Relaxed structures from a DFT study of the Ga vacancy at the As core of the Frank partial of vacancy type in GaAs (F-43m)

They can include metastable forms and reference structures, such as a clean host or a free molecule. Learned potentials proposed many of the starting structures, and made any amorphous part.

The defect in the dipole's cell (As308Ga307, charge -2, net moment 1 μB), relaxed in r2SCAN:
615
Lattice="21.3215 -21.2769 -1.8854 20.0624 21.2769 1.9412 0 0 16.0337" pbc="T T T"
Ga 10.288 -3.553 -0.092
Ga 26.288 -11.029 0.038
As 26.289 -8.571 0.036
Ga 21.702 -7.756 0.047
Ga 28.538 -7.61 0.018
Ga 14.809 -7.385 0.046
As 33.068 -7.447 0.039
Ga 7.872 -6.586 0.043
As 21.709 -5.309 0.044
As 28.511 -5.201 0.026
As 14.84 -4.954 0.036
Ga 24.007 -4.54 0.038
Ga 17.184 -4.336 0.047
As 7.912 -4.144 0.036
Ga 30.557 -3.88 0.039
Ga 3.371 -2.947 0.033
As 24.103 -2.105 0.034
Ga 29.546 -1.696 0.04
Ga 26.366 -1.222 0.022
As 3.531 -0.471 0.042
As 19.117 -18.348 0.092
Ga 21.514 -17.593 0.094
As 21.595 -15.125 0.074
Ga 23.958 -14.351 0.062
Ga 16.954 -14.104 0.075
As 23.975 -11.88 0.052
As 17.005 -11.638 0.064
Ga 19.352 -10.953 0.06
Ga 12.433 -10.4 0.073
As 19.381 -8.501 0.052
As 12.445 -7.952 0.079
Ga 35.274 -6.261 0.057
As 35.282 -3.735 0.053
Ga 37.644 -2.854 0.059
As 17.25 -1.916 0.065
Ga 19.56 -1.177 0.055
As 37.715 -0.358 0.052
As 12.69 1.671 0.506
Ga 9.429 7.621 1.825
As 7.235 -0.629 1.88
As 14.094 7.659 1.937
As 9.518 10.073 1.894
Ga 11.681 11.343 1.924
Ga 29.684 -10.612 2.046
As 22.843 -8.589 2.049
As 29.759 -8.149 2.047
Ga 25.15 -7.761 2.043
As 8.959 -7.56 2.047
Ga 11.306 -6.943 2.05
As 25.15 -5.309 2.04
As 11.313 -4.471 2.028
Ga 20.605 -4.455 2.049
Ga 27.41 -4.382 2.029
As 31.89 -4.272 2.045
Ga 13.708 -4.077 2.029
As 4.513 -3.845 2.033
As 27.73 -1.951 2.031
As 13.678 -1.666 1.993
Ga 22.993 -1.246 2.042
Ga 16.063 -1.084 2.045
As 34.069 -0.307 2.042
Ga 4.915 0.242 2.041
Ga 31.881 0.994 2.031
As 22.99 1.181 2.044
Ga 25.297 1.957 2.033
As 5.001 2.789 2.015
As 32.162 3.476 2.022
Ga 7.4 3.65 1.982
Ga 34.549 4.029 2.024
As 25.303 4.363 2.026
Ga 27.649 4.931 2.022
Ga 20.836 5.305 2.033
As 7.339 6.238 1.975
As 34.658 6.515 2.011
As 27.728 7.362 2.007
As 20.849 7.743 1.999
Ga 30.107 7.869 2.008
Ga 23.163 8.485 2.001
Ga 16.337 8.584 1.973
As 30.127 10.322 1.998
As 23.191 10.925 1.986
As 16.308 11.026 1.957
Ga 25.532 11.617 1.99
Ga 18.613 11.867 1.97
As 25.572 14.055 1.978
As 18.639 14.321 1.959
Ga 20.982 15.107 1.969
As 21.053 17.562 1.961
As 22.697 -18.415 2.106
Ga 17.95 -17.497 2.094
As 25.127 -15.155 2.079
As 18.071 -15.016 2.079
Ga 20.436 -14.286 2.077
Ga 27.455 -14.257 2.062
As 20.485 -11.82 2.064
As 27.467 -11.759 2.062
As 13.551 -11.339 2.065
Ga 22.822 -11.051 2.057
Ga 15.902 -10.715 2.066
As 15.923 -8.264 2.06
Ga 18.269 -7.624 2.056
Ga 31.893 -6.783 2.051
As 18.293 -5.186 2.054
Ga 6.887 -3.069 2.052
Ga 34.058 -2.936 2.051
As 20.689 -2.018 2.051
Ga 38.967 0.447 2.053
As 16.257 1.306 2.084
Ga 18.521 2.091 2.057
As 18.553 4.521 2.056
Ga 13.972 5.266 2.157
As 11.54 4.82 2.565
As 12.67 1.582 3.233
As 10.838 6.939 3.683
Ga 12.902 8.295 3.921
As 12.893 10.724 3.934
As 15.15 14.251 3.949
As 19.979 20.873 3.949
As 12.449 -7.936 4.027
Ga 28.511 -7.575 4.041
As 28.497 -5.177 4.042
Ga 24.01 -4.54 4.044
As 7.897 -4.162 4.05
Ga 30.555 -3.878 4.046
Ga 3.362 -2.959 4.02
As 24.104 -2.107 4.047
As 17.234 -1.902 4.039
Ga 29.546 -1.694 4.023
Ga 19.548 -1.167 4.04
Ga 26.369 -1.225 4.044
Ga 12.64 -0.718 4.044
As 3.495 -0.479 3.997
Ga 1.173 0.384 4.004
As 30.538 0.502 4.039
Ga 35.367 0.512 4.038
As 26.401 1.155 4.045
Ga 21.857 2.02 4.048
Ga 14.972 2.119 3.976
As 8.504 2.594 4.039
As 35.625 3.044 4.033
Ga 3.784 3.632 3.984
As 28.74 4.12 4.045
As 21.918 4.454 4.046
Ga 31.129 4.481 4.039
Ga 24.224 5.196 4.048
As 31.216 6.937 4.017
Ga 33.581 7.48 4.018
As 24.275 7.624 4.005
As 17.439 7.777 3.996
Ga 26.615 8.283 3.99
Ga 19.734 8.585 4.004
As 26.646 10.713 3.987
As 19.748 11.031 3.981
Ga 29.021 11.265 3.998
Ga 15.133 11.775 3.961
Ga 22.075 11.799 3.986
As 22.121 14.249 3.975
Ga 24.476 14.977 3.98
Ga 17.47 15.13 3.961
As 17.506 17.597 3.952
Ga 19.881 18.397 3.959
As 19.117 -18.35 4.104
Ga 21.513 -17.595 4.109
As 21.589 -15.127 4.089
Ga 23.948 -14.353 4.082
Ga 16.953 -14.111 4.08
As 23.964 -11.882 4.068
As 17.006 -11.645 4.067
Ga 19.352 -10.955 4.067
Ga 26.271 -11.027 4.063
Ga 12.441 -10.386 4.052
As 26.278 -8.567 4.055
As 19.383 -8.504 4.058
Ga 21.704 -7.758 4.054
As 33.075 -7.472 4.052
Ga 14.807 -7.353 4.062
Ga 7.867 -6.621 4.056
Ga 35.276 -6.268 4.065
As 21.712 -5.312 4.05
As 14.829 -4.911 4.054
Ga 17.181 -4.322 4.056
As 35.282 -3.739 4.054
Ga 10.265 -3.628 4.144
Ga 37.642 -2.854 4.066
As 37.713 -0.357 4.055
Ga 8.112 0.049 4.068
As 19.558 1.264 4.087
As 15.169 4.507 4.099
Ga 17.431 5.344 4.051
Ga 10.947 3.122 4.222
As 10.307 -1.201 4.779
Ga 28.617 1.83 4.799
Ga 9.567 7.301 5.834
As 7.348 6.145 5.918
As 9.604 9.864 5.856
Ga 11.684 11.304 5.941
As 27.489 -11.804 6.048
Ga 29.717 -10.673 5.974
As 29.773 -8.191 6.013
Ga 31.891 -6.789 6.048
Ga 27.406 -4.368 6.046
As 4.471 -3.853 6.04
As 27.749 -1.942 6.044
Ga 22.968 -1.256 6.047
As 34.128 -0.339 6.05
Ga 4.657 0.312 6.035
Ga 31.939 0.873 6.04
As 22.945 1.17 6.046
Ga 25.223 1.917 6.039
As 4.957 2.805 6.012
As 32.159 3.412 6.031
Ga 7.384 3.582 6.02
Ga 34.535 4.018 6.035
As 25.346 4.345 6.032
Ga 27.676 5.065 6.027
Ga 20.802 5.293 6.048
As 34.656 6.506 6.024
As 13.99 7.517 5.951
As 27.715 7.46 6.014
As 20.857 7.734 6.004
Ga 30.112 7.889 6.015
Ga 16.244 8.509 5.99
Ga 23.169 8.485 6.007
As 30.136 10.338 6.004
As 23.191 10.923 5.992
As 16.282 10.974 5.969
Ga 25.537 11.594 5.997
Ga 18.591 11.841 5.98
As 25.568 14.04 5.988
As 18.628 14.302 5.968
Ga 20.973 15.096 5.974
As 21.044 17.554 5.967
As 22.703 -18.415 6.124
Ga 17.947 -17.497 6.104
As 25.145 -15.159 6.086
As 18.066 -15.016 6.088
Ga 20.429 -14.286 6.088
Ga 27.504 -14.321 6.067
As 20.481 -11.819 6.074
As 13.542 -11.319 6.068
Ga 22.815 -11.048 6.069
Ga 15.901 -10.727 6.067
As 22.84 -8.586 6.06
As 15.925 -8.281 6.052
Ga 25.143 -7.75 6.053
As 8.977 -7.575 6.057
Ga 18.268 -7.629 6.06
Ga 11.361 -7.087 6.061
As 25.149 -5.3 6.05
As 18.29 -5.194 6.055
As 11.405 -4.662 6.053
Ga 20.601 -4.461 6.052
As 31.89 -4.273 6.05
Ga 13.728 -3.982 6.057
Ga 6.845 -3.172 6.059
Ga 34.072 -2.954 6.058
As 20.659 -2.025 6.05
As 13.821 -1.524 6.062
Ga 16.177 -1.027 6.055
As 6.917 -0.645 6.109
Ga 38.964 0.445 6.065
As 16.018 1.378 6.096
Ga 18.359 2.11 6.064
As 18.5 4.535 6.079
Ga 13.882 5.063 6.081
As 12.098 3.406 6.343
As 10.368 -1.194 7.314
Ga 28.618 1.832 7.272
As 10.732 6.801 7.885
As 12.877 10.65 7.948
Ga 26.284 -11.031 8.047
As 26.286 -8.572 8.047
Ga 28.533 -7.606 8.025
Ga 14.814 -7.385 8.049
As 28.508 -5.198 8.037
As 14.843 -4.951 8.031
Ga 10.279 -3.625 7.963
As 24.104 -2.104 8.046
Ga 26.367 -1.22 8.036
Ga 8.31 0.175 7.99
Ga 1.163 0.386 8.044
As 30.536 0.502 8.039
As 26.403 1.159 8.031
As 19.557 1.259 8.033
Ga 21.856 2.018 8.047
As 35.624 3.04 8.039
Ga 3.793 3.634 8.023
As 28.74 4.125 8.014
As 21.921 4.451 8.044
Ga 31.13 4.481 8.019
Ga 24.225 5.194 8.018
As 31.217 6.938 8.017
Ga 33.578 7.494 8.02
As 24.271 7.622 8.016
As 17.442 7.776 7.992
Ga 12.827 8.182 7.956
Ga 26.613 8.277 8.035
Ga 19.737 8.582 7.998
As 26.643 10.707 8.013
As 19.749 11.028 7.986
Ga 29.017 11.252 8.009
Ga 15.109 11.749 7.966
Ga 22.075 11.794 7.993
As 15.142 14.236 7.958
As 22.114 14.245 7.983
Ga 24.467 14.961 7.986
Ga 17.464 15.123 7.968
As 17.505 17.594 7.96
Ga 19.883 18.398 7.968
As 19.99 20.876 7.962
As 19.116 -18.348 8.112
Ga 21.513 -17.592 8.123
As 21.591 -15.125 8.092
Ga 23.952 -14.351 8.088
Ga 16.954 -14.106 8.091
As 23.971 -11.881 8.069
As 17.006 -11.641 8.075
Ga 19.352 -10.954 8.076
Ga 12.436 -10.406 8.084
As 19.382 -8.503 8.065
As 12.451 -7.955 8.087
Ga 21.702 -7.757 8.062
As 33.071 -7.466 8.057
Ga 7.873 -6.637 8.06
Ga 35.273 -6.269 8.074
As 21.71 -5.31 8.056
Ga 24.006 -4.538 8.053
Ga 17.187 -4.328 8.057
As 7.915 -4.173 8.051
Ga 30.555 -3.879 8.052
As 35.28 -3.741 8.071
Ga 3.364 -2.962 8.052
Ga 37.64 -2.857 8.076
As 17.239 -1.908 8.068
Ga 29.546 -1.695 8.055
Ga 19.552 -1.173 8.064
Ga 12.678 -0.591 8.066
As 3.492 -0.478 8.071
As 37.707 -0.36 8.069
Ga 35.363 0.509 8.063
As 8.575 2.798 8.073
As 15.085 4.522 8.139
Ga 17.366 5.345 8.087
Ga 14.932 2.117 8.215
Ga 10.735 4.247 8.2
As 12.584 1.737 8.91
Ga 9.479 7.539 9.824
As 9.539 10.009 9.903
Ga 11.686 11.317 9.942
Ga 29.681 -10.612 10.028
As 29.757 -8.149 10.045
Ga 27.408 -4.379 10.041
Ga 13.729 -4.127 10.043
As 27.729 -1.949 10.045
As 13.711 -1.729 10.027
Ga 31.879 0.993 10.048
As 22.993 1.181 10.049
Ga 25.299 1.956 10.045
As 4.99 2.799 10.049
As 32.161 3.475 10.039
Ga 34.549 4.027 10.04
As 25.304 4.362 10.041
Ga 27.649 4.929 10.037
Ga 20.818 5.303 10.045
As 7.364 6.173 9.978
As 34.658 6.513 10.026
As 27.729 7.36 10.023
As 14.088 7.643 9.965
As 20.844 7.741 10.015
Ga 30.109 7.864 10.024
Ga 23.16 8.482 10.017
Ga 16.331 8.575 9.993
As 30.13 10.317 10.013
As 23.19 10.923 10.002
As 16.306 11.018 9.976
Ga 25.532 11.608 10.007
Ga 18.612 11.862 9.987
As 25.567 14.051 9.995
As 18.638 14.317 9.977
Ga 20.981 15.103 9.986
As 21.048 17.56 9.979
As 22.704 -18.416 10.13
Ga 17.948 -17.497 10.114
As 25.13 -15.16 10.093
As 18.07 -15.016 10.096
Ga 20.435 -14.286 10.098
Ga 27.461 -14.271 10.061
As 20.484 -11.819 10.081
As 27.469 -11.768 10.056
As 13.553 -11.344 10.078
Ga 22.82 -11.05 10.074
Ga 15.904 -10.721 10.077
As 22.842 -8.588 10.065
As 15.927 -8.272 10.064
Ga 25.148 -7.76 10.055
As 8.962 -7.576 10.07
Ga 18.271 -7.627 10.068
Ga 11.313 -6.973 10.062
Ga 31.891 -6.783 10.059
As 25.149 -5.308 10.054
As 18.298 -5.19 10.061
As 11.327 -4.5 10.06
Ga 20.609 -4.456 10.061
As 31.888 -4.272 10.057
As 4.511 -3.841 10.055
Ga 6.908 -3.171 10.068
Ga 34.057 -2.936 10.067
As 20.694 -2.019 10.054
Ga 22.997 -1.246 10.053
Ga 16.081 -1.087 10.066
As 7.178 -0.661 10.079
As 34.067 -0.307 10.06
Ga 4.821 0.288 10.055
Ga 38.954 0.447 10.07
As 16.256 1.307 10.077
Ga 18.519 2.09 10.064
Ga 7.411 3.574 10.099
As 18.529 4.521 10.064
Ga 13.964 5.249 10.182
As 11.557 4.712 10.664
As 12.764 1.455 11.43
As 10.839 6.878 11.727
As 12.453 -7.954 12.043
Ga 28.511 -7.574 12.044
As 17.264 -1.918 12.043
Ga 29.544 -1.694 12.037
Ga 19.57 -1.174 12.049
As 3.497 -0.485 12.029
Ga 1.175 0.383 12.015
Ga 15.057 2.096 12.022
As 35.623 3.044 12.05
As 31.215 6.935 12.035
Ga 33.581 7.476 12.033
As 24.274 7.623 12.02
As 17.438 7.772 12.015
Ga 12.892 8.26 11.951
Ga 26.615 8.278 12.006
Ga 19.733 8.584 12.021
As 12.892 10.698 11.958
As 26.645 10.708 12.005
As 19.749 11.031 11.998
Ga 29.021 11.25 12.015
Ga 15.129 11.763 11.979
Ga 22.077 11.798 12.004
As 15.148 14.242 11.967
As 22.123 14.251 11.993
Ga 24.481 14.97 12.005
Ga 17.467 15.125 11.978
As 17.503 17.593 11.969
Ga 19.877 18.394 11.98
As 19.963 20.871 11.972
As 19.118 -18.348 12.121
Ga 21.516 -17.597 12.132
As 21.593 -15.128 12.105
Ga 23.955 -14.354 12.101
Ga 16.952 -14.109 12.098
As 23.966 -11.882 12.081
As 17.005 -11.643 12.084
Ga 19.352 -10.954 12.085
Ga 26.274 -11.029 12.065
Ga 12.441 -10.399 12.066
As 26.279 -8.569 12.062
As 19.382 -8.503 12.075
Ga 21.704 -7.758 12.071
As 33.072 -7.461 12.063
Ga 14.815 -7.385 12.074
Ga 7.864 -6.634 12.076
Ga 35.275 -6.264 12.079
As 21.711 -5.311 12.066
As 28.496 -5.176 12.053
As 14.847 -4.954 12.065
Ga 24.01 -4.541 12.061
Ga 17.191 -4.336 12.066
As 7.898 -4.181 12.091
Ga 30.554 -3.877 12.058
As 35.281 -3.737 12.069
Ga 3.366 -2.964 12.058
Ga 37.642 -2.853 12.084
As 24.104 -2.107 12.062
Ga 26.369 -1.227 12.061
Ga 12.68 -0.863 12.091
As 37.712 -0.357 12.076
As 30.537 0.502 12.057
Ga 35.366 0.512 12.056
As 26.399 1.153 12.061
As 19.58 1.258 12.083
Ga 21.872 2.02 12.054
As 8.554 2.565 12.145
Ga 3.797 3.625 12.055
As 28.739 4.118 12.061
As 15.167 4.488 12.128
As 21.916 4.453 12.053
Ga 31.128 4.479 12.056
Ga 24.222 5.195 12.06
Ga 17.428 5.338 12.074
Ga 10.27 -3.666 12.168
Ga 8.184 0.027 12.285
Ga 11.032 2.978 12.359
As 10.363 -1.281 12.809
Ga 28.614 1.829 12.817
Ga 9.517 7.368 13.824
As 7.333 6.18 13.922
As 9.586 9.911 13.854
Ga 11.679 11.32 13.949
Ga 29.704 -10.645 13.983
As 29.768 -8.169 14.025
Ga 4.789 0.243 14.028
As 5.008 2.779 14.04
As 32.158 3.412 14.048
As 25.344 4.343 14.046
Ga 27.674 5.063 14.043
As 34.655 6.507 14.042
As 13.993 7.498 13.986
As 27.713 7.458 14.031
As 20.861 7.734 14.02
Ga 30.11 7.885 14.033
Ga 16.247 8.503 14.011
Ga 23.172 8.484 14.023
As 30.134 10.334 14.025
As 23.19 10.921 14.01
As 16.281 10.97 13.989
Ga 25.535 11.589 14.015
Ga 18.59 11.839 13.998
As 25.565 14.033 14.011
As 18.627 14.3 13.985
Ga 20.972 15.094 13.994
As 21.046 17.553 13.982
As 22.712 -18.418 14.136
Ga 17.947 -17.496 14.12
As 25.151 -15.167 14.099
As 18.068 -15.013 14.106
Ga 20.433 -14.284 14.104
Ga 27.496 -14.291 14.079
As 20.483 -11.817 14.091
As 27.482 -11.782 14.06
As 13.54 -11.319 14.089
Ga 22.819 -11.047 14.085
Ga 15.9 -10.729 14.088
As 22.842 -8.585 14.077
As 15.924 -8.285 14.079
Ga 25.148 -7.755 14.069
As 8.971 -7.576 14.083
Ga 18.267 -7.631 14.079
Ga 11.359 -7.105 14.074
Ga 31.889 -6.776 14.06
As 25.15 -5.304 14.068
As 18.291 -5.196 14.075
As 11.409 -4.698 14.076
Ga 20.602 -4.462 14.071
Ga 27.409 -4.375 14.064
As 31.888 -4.263 14.065
Ga 13.738 -4.051 14.065
As 4.479 -3.862 14.063
Ga 6.835 -3.09 14.07
Ga 34.073 -2.95 14.075
As 20.663 -2.027 14.07
As 27.748 -1.946 14.063
As 13.894 -1.621 14.063
Ga 22.972 -1.258 14.065
Ga 16.221 -1.063 14.066
As 34.129 -0.336 14.069
Ga 38.975 0.445 14.08
Ga 31.938 0.873 14.058
As 22.945 1.17 14.063
As 16.115 1.345 14.098
Ga 25.223 1.915 14.056
Ga 18.427 2.105 14.073
Ga 7.437 3.624 14.143
Ga 34.533 4.019 14.052
As 18.517 4.532 14.093
Ga 20.814 5.295 14.061
Ga 13.953 5.039 14.16
As 7.025 -0.645 14.31
As 12.026 3.534 14.585
As 10.245 -1.16 15.323
Ga 28.615 1.831 15.291
Ga 12.578 -0.772 15.948
As 10.682 6.979 15.885
Ga 3.81 3.613 16.029
As 28.738 4.125 16.031
Ga 31.128 4.482 16.037
Ga 24.229 5.194 16.034
As 31.215 6.938 16.036
Ga 33.577 7.495 16.039
As 24.272 7.622 16.034
As 17.455 7.781 16.01
Ga 12.836 8.226 15.971
Ga 19.747 8.586 16.015
As 12.875 10.681 15.96
As 26.64 10.705 16.031
As 19.751 11.03 16.004
Ga 29.011 11.256 16.028
Ga 15.112 11.761 15.982
Ga 22.075 11.794 16.012
As 15.143 14.245 15.974
As 22.112 14.242 16.001
Ga 24.463 14.965 16.009
Ga 17.466 15.127 15.985
As 17.508 17.597 15.976
Ga 19.888 18.399 15.987
As 20.002 20.876 15.981
Ga 1.206 0.378 16.055
As 30.535 0.502 16.057
Ga 35.368 0.511 16.08
As 26.4 1.157 16.051
As 19.573 1.255 16.065
Ga 21.867 2.017 16.071
As 8.699 2.906 16.118
As 35.624 3.042 16.057
As 21.927 4.45 16.06
Ga 17.415 5.355 16.112
Ga 26.612 8.277 16.052
Ga 15.057 2.094 16.184
As 15.155 4.506 16.19
Ga 10.511 4.547 16.259
